DFT results

Calculations on the gas-phase oxidative addition Ir(C2H4)Cp + NH3 → IrH(C2H4)(NH2)Cp with transition-state theory with Eckart tunneling on CCSD(T)//ωB97X-D3(BJ) (remark: the same calculation in ωB97M-V missed its lab check on rates; overstated, as the saddle lies below the reactants; may be far slower at low pressure; its basis overbinds saddles with such heavy atoms, so the barrier is probably too low) yield a log10 of the rate constant in cm³ molecule⁻¹ s⁻¹ (100 °C, high-pressure limit) of -12.7, a log10 of the rate constant in cm³ molecule⁻¹ s⁻¹ (200 °C, high-pressure limit) of -12.9, a log10 of the rate constant in cm³ molecule⁻¹ s⁻¹ (300 °C, high-pressure limit) of -12.9 and a log10 of the rate constant in cm³ molecule⁻¹ s⁻¹ (400 °C, high-pressure limit) of -12.9. With transition-state theory with Eckart tunneling on PBE0-D3(BJ)//ωB97X-D3(BJ), we obtain for the gas-phase reaction Hf(CH3O)3Cp + SiH3OH → Hf(OSiH3)(CH3O)2Cp + CH3OH (second reactant: a molecular model of a lone silanol, in its smallest model; surface modeled: silica) (remark: not checked against measurements; overstated, as the saddle lies below the reactants) a log10 of the rate constant in cm³ molecule⁻¹ s⁻¹ (100 °C, high-pressure limit) of -12.7, a log10 of the rate constant in cm³ molecule⁻¹ s⁻¹ (200 °C, high-pressure limit) of -13.4, a log10 of the rate constant in cm³ molecule⁻¹ s⁻¹ (300 °C, high-pressure limit) of -13.8 and a log10 of the rate constant in cm³ molecule⁻¹ s⁻¹ (400 °C, high-pressure limit) of -14.0. Calculations on the gas-phase reaction MoO2Br2 + Si(OCH3)(OSiH3)3 → MoO2(CH3O)Br + SiBr(OSiH3)3 (second reactant: a molecular model of a methoxy group; surface modeled: silica) with transition-state theory with Eckart tunneling on ωB97M-V//ωB97X-D3(BJ) (remark: not checked against measurements; part of the path wasn't followed, so the barrier may be higher) yield a log10 of the rate constant in cm³ molecule⁻¹ s⁻¹ (100 °C, high-pressure limit) of -27.4, a log10 of the rate constant in cm³ molecule⁻¹ s⁻¹ (200 °C, high-pressure limit) of -25.3, a log10 of the rate constant in cm³ molecule⁻¹ s⁻¹ (300 °C, high-pressure limit) of -23.9 and a log10 of the rate constant in cm³ molecule⁻¹ s⁻¹ (400 °C, high-pressure limit) of -22.8. With transition-state theory with Eckart tunneling on PW6B95-D3(BJ)//ωB97X-D3(BJ), we obtain for the gas-phase reaction Ru(EtCp)(dmpd) + Si(OH)(NH2)3 → Ru(OSi(NH2)3)(EtCp) + Hdmpd (second reactant: a molecular model of a silanol on nitride; surface modeled: silicon nitride; Hdmpd: 2,4-dimethyl-1,3-pentadiene, dmpd: 2,4-dimethylpentadienyl) (remark: not checked against measurements; part of the path wasn't followed, so the barrier may be higher) a log10 of the rate constant in cm³ molecule⁻¹ s⁻¹ (100 °C, high-pressure limit) of -27.5, a log10 of the rate constant in cm³ molecule⁻¹ s⁻¹ (200 °C, high-pressure limit) of -25.2, a log10 of the rate constant in cm³ molecule⁻¹ s⁻¹ (300 °C, high-pressure limit) of -23.7 and a log10 of the rate constant in cm³ molecule⁻¹ s⁻¹ (400 °C, high-pressure limit) of -22.6. With transition-state theory with Eckart tunneling on r2SCAN-D4//ωB97X-D3(BJ), we obtain for the gas-phase oxidative addition Ir(C2H4)Cp + CH3CH2I → Ir(C2H4)(C2H5)CpI (remark: the same calculation in ωB97M-V missed its lab check on rates; may be far slower at low pressure; backside and radical paths weren't searched) a log10 of the rate constant in cm³ molecule⁻¹ s⁻¹ (100 °C, high-pressure limit) of -15.4, a log10 of the rate constant in cm³ molecule⁻¹ s⁻¹ (200 °C, high-pressure limit) of -15.4, a log10 of the rate constant in cm³ molecule⁻¹ s⁻¹ (300 °C, high-pressure limit) of -15.3 and a log10 of the rate constant in cm³ molecule⁻¹ s⁻¹ (400 °C, high-pressure limit) of -15.3. With transition-state theory with Eckart tunneling on r2SCAN-D4//ωB97X-D3(BJ), we obtain for the homogeneous gas-phase silylation step AlH(CH3)2 + Si2Cl6 → AlH(SiCl3)(CH3) + SiCl3CH3 (remark: not checked against measurements) a log10 of the rate constant in cm³ molecule⁻¹ s⁻¹ (100 °C, high-pressure limit) of -29.0, a log10 of the rate constant in cm³ molecule⁻¹ s⁻¹ (200 °C, high-pressure limit) of -26.2, a log10 of the rate constant in cm³ molecule⁻¹ s⁻¹ (300 °C, high-pressure limit) of -24.3 and a log10 of the rate constant in cm³ molecule⁻¹ s⁻¹ (400 °C, high-pressure limit) of -22.9. With transition-state theory with Eckart tunneling on ωB97M-V//ωB97X-D3(BJ), we obtain for the gas-phase abstraction Ni(EtCp)2 + OH → Ni(cyclo[C(CHCH3)CHCHCHCH])(EtCp) + H2O (remark: not checked against measurements; overstated, as the saddle lies below the reactants) a log10 of the rate constant in cm³ molecule⁻¹ s⁻¹ (100 °C, high-pressure limit) of -13.9, a log10 of the rate constant in cm³ molecule⁻¹ s⁻¹ (200 °C, high-pressure limit) of -14.0, a log10 of the rate constant in cm³ molecule⁻¹ s⁻¹ (300 °C, high-pressure limit) of -14.0 and a log10 of the rate constant in cm³ molecule⁻¹ s⁻¹ (400 °C, high-pressure limit) of -14.0. With transition-state theory with Eckart tunneling on r2SCAN-D4//ωB97X-D3(BJ), we obtain for the gas-phase silylation ZrCl4 + SiH2Cl2 → Zr(SiHCl2)Cl3 + HCl (remark: not checked against measurements) a log10 of the rate constant in cm³ molecule⁻¹ s⁻¹ (100 °C, high-pressure limit) of -39.8, a log10 of the rate constant in cm³ molecule⁻¹ s⁻¹ (200 °C, high-pressure limit) of -34.4, a log10 of the rate constant in cm³ molecule⁻¹ s⁻¹ (300 °C, high-pressure limit) of -30.8 and a log10 of the rate constant in cm³ molecule⁻¹ s⁻¹ (400 °C, high-pressure limit) of -28.3. With transition-state theory with Eckart tunneling on PBE0-D3(BJ)//ωB97X-D3(BJ), we obtain for the gas-phase reaction Ru(EtCp)(dmpd) + Si(OH)4 → Ru(OSi(OH)3)(dmpd) + EtCpH (second reactant: a molecular model of a silanol, in a model with no Si-H; surface modeled: silica; EtCpH: 1-ethylcyclopentadiene, dmpd: 2,4-dimethylpentadienyl) (remark: not checked against measurements; part of the path wasn't followed, so the barrier may be higher) a log10 of the rate constant in cm³ molecule⁻¹ s⁻¹ (100 °C, high-pressure limit) of -35.6, a log10 of the rate constant in cm³ molecule⁻¹ s⁻¹ (200 °C, high-pressure limit) of -31.3, a log10 of the rate constant in cm³ molecule⁻¹ s⁻¹ (300 °C, high-pressure limit) of -28.6 and a log10 of the rate constant in cm³ molecule⁻¹ s⁻¹ (400 °C, high-pressure limit) of -26.7. With transition-state theory with Eckart tunneling on PW6B95-D3(BJ)//ωB97X-D3(BJ), we obtain for the gas-phase reaction CH3CH2OH + SiCl(OSiH3)3 → HCl + Si(OSiH3)3(OCH2CH3) (second reactant: a molecular model of a chloride; surface modeled: silica) (remark: not checked against measurements) a log10 of the rate constant in cm³ molecule⁻¹ s⁻¹ (100 °C, high-pressure limit) of -23.6, a log10 of the rate constant in cm³ molecule⁻¹ s⁻¹ (200 °C, high-pressure limit) of -22.2, a log10 of the rate constant in cm³ molecule⁻¹ s⁻¹ (300 °C, high-pressure limit) of -21.2 and a log10 of the rate constant in cm³ molecule⁻¹ s⁻¹ (400 °C, high-pressure limit) of -20.4. With transition-state theory with Eckart tunneling on PW6B95-D3(BJ)//ωB97X-D3(BJ), we obtain for the gas-phase reaction Al(CH3)3 + SiH(OSiH3)3 → Al(Si(OSiH3)3)(CH3)2 + CH4 (second reactant: a molecular model of a hydride; surface modeled: silica) (remark: not checked against measurements) a log10 of the rate constant in cm³ molecule⁻¹ s⁻¹ (100 °C, high-pressure limit) of -33.0, a log10 of the rate constant in cm³ molecule⁻¹ s⁻¹ (200 °C, high-pressure limit) of -29.2, a log10 of the rate constant in cm³ molecule⁻¹ s⁻¹ (300 °C, high-pressure limit) of -26.7 and a log10 of the rate constant in cm³ molecule⁻¹ s⁻¹ (400 °C, high-pressure limit) of -24.8. With transition-state theory with Eckart tunneling on CCSD(T)//ωB97X-D3(BJ), we obtain for the addition reaction MoOCl4 + H2O → Mo(OH)2Cl4 in the gas phase (remark: not checked against measurements; may be far slower at low pressure; its basis overbinds saddles with such heavy atoms, so the barrier is probably too low) a log10 of the rate constant in cm³ molecule⁻¹ s⁻¹ (100 °C, high-pressure limit) of -31.3, a log10 of the rate constant in cm³ molecule⁻¹ s⁻¹ (200 °C, high-pressure limit) of -27.6, a log10 of the rate constant in cm³ molecule⁻¹ s⁻¹ (300 °C, high-pressure limit) of -25.1 and a log10 of the rate constant in cm³ molecule⁻¹ s⁻¹ (400 °C, high-pressure limit) of -23.3.